Simulation summary

Task: estimate the transition-state theory on optB88-vdW//r2SCAN+rVV10 result for the reaction [C4H9S]* + GaMe3 → Me* + [C4H9S]GaMe2 (GaMe3 = trimethylgallium) at a full inhibitor layer of butanethiol (bound by BuSH → C4H9S* + ½ H2; 5.9 per nm²) on bare Mo(110) (1.54 nm² cell, gas at 10 Pa) (remark: not checked against measurements; a higher saddle may lie on the way; from a constrained structure, not a true saddle; other bonds change too; with estimated vibrations).
Answer: log10 of the net rate per site in s⁻¹, ignoring competing reactions (150 °C) -30.1, log10 of the net rate per site in s⁻¹, ignoring competing reactions (250 °C) -24.6 and log10 of the net rate per site in s⁻¹, ignoring competing reactions (350 °C) -20.8

Task: estimate the r²SCAN result for an In atom (with a share of the trapped electrons; neighbours O at 2.15, 2.17, 2.19 and 2.58 Å; nearest metal Ga at 2.65 Å; 1.97 Å from the defect) at an O vacancy holding one H (charge -1; as H on metal; the missing O was bonded to 2 In and 1 Ga; nearest metals Ga at 1.9 Å, In at 2.0 Å, In at 2.2 Å, Zn at 3.3 Å and Zn at 3.4 Å) in a-InGaZnO₄ (low density, 4.75 g/cc) (remark: not checked against measurements; a learned potential made the glass; the structure isn't a minimum in HSE06; metals trap two of the electrons, and in HSE06 such forms are almost never as stable as charge +1; without the cell's charged background, about 0.2 eV higher per unit of positive charge; with the core hole its sign may differ).
Answer: initial-state In 1s binding-energy shift (relative to its element's mean in the defect-free film) 0.58 eV and initial-state In 1s binding-energy shift (relative to the same atom without the defect) 0.23 eV

Q: What does r2SCAN+rVV10 give for a freestanding (110)-oriented HfO₂ thin film 8 cation layers thick, cut from the ferroelectric orthorhombic Pca2_1 phase (P ∥ c, 3 × (O → 2 F) per face, 36 Å² cell) (remark: not checked against measurements; it may have no barrier to the lower form; only metastable)?
A: The surface energy (mean of both faces, relative to the crystal and free HF and H2O at 0 K) is -0.88 J/m2, the energy relative to the bulk monoclinic (P21/c) phase and free HF and H2O at 0 K is -204.9 meV per cation, the energy change from the bare film (per O replaced by 2 F, taking up HF and giving off H2O, negative if favorable) is -2.240 eV, the energy above the lowest structure found for this film is 9 meV per cation, the magnitude of the difference between its faces' vacuum levels is 0.00 eV and the change in ionisation energy from the bare film (from the bulk band edge, mean of both faces) is 3.72 eV.

Q: What does r2SCAN+rVV10 give for the reaction Si-O + H2O → Si-OH + H-O of one molecule with one Si-O bond in amorphous SiO2 of low density (at one 1.63 Å bond picked as typical, with the attacked Si bonded to 4 O, and the leaving O to 2 Si at an angle of 127° to the bond, in the product) (remark: the glass is a bond-switching model; other bonds change too)?
A: The Bader charge of the attacked Si is 3.26 e, the Bader charge of the leaving O is -1.46 e, the Bader charge of the molecule's O is -1.49 e and the Bader charge of the transferred H is 0.65 e.

Q: What does rev-vdW-DF2//r2SCAN+rVV10 give for the etch step (*Si)3SiH + NH3(g) → (*Si)2SiH(NH2) + *SiH (NH3 breaking the Si-Si back bond) on Si(111), with one H on each top Si atom (1.15 nm² cell) (remark: r2SCAN+rVV10 missed its lab check on barriers)?
A: The activation barrier (from the adsorbed state) is 1.74 eV, the transition-state energy (relative to the separated reactants) is 1.63 eV, the reverse barrier is 0.97 eV and the overall barrier (largest rise from any state to a later one) is 1.74 eV.

Q: What does r²SCAN give for an oxygen antisite on the nitrogen site adjacent to a fluorine substitutional on oxygen in disilicon dinitride oxide in Cmc2₁ (most stable configuration of each charge state) (remark: not checked against measurements)?
A: The lowest principal value of the elastic dipole (positive if it expands the crystal) (charge 0) is -11.4 eV, the middle principal value of the elastic dipole (positive if it expands the crystal) (charge 0) is -5.3 eV and the highest principal value of the elastic dipole (positive if it expands the crystal) (charge 0) is 7.0 eV.

Q: What does r2SCAN+rVV10 give for a Se atom (in HSe; bonded to H, and to 3 Ru of the surface) of reacted H2Se (split into HSe (on Ru) and H (on Ru)) on Ru(0001), with a quarter layer of O in hcp hollows (2×2) (coverage 0.99 per nm²) (remark: other products may be lower)?
A: The bond length Se-H is 1.48 Å, the shortest bond length Se-Ru (to the surface) is 2.51 Å, the longest bond length Se-Ru (to the surface) is 2.95 Å and the height above the adsorbate-free surface's top heavy atom is 1.0 Å.

Q: What does PBE0-D3(BJ)//ωB97X-D3(BJ) give for the exit-channel complex of the gas-phase Ni(CH₂CHCH₂)₂ + SiH₄ → Ni(CH₂CHCH₂)(SiH₃) + CH₃CHCH₂ silylation (in the singlet electronic state) (remark: not checked against measurements)?
A: The enthalpy at 298 K relative to the separated reactants is -65.2 kJ/mol.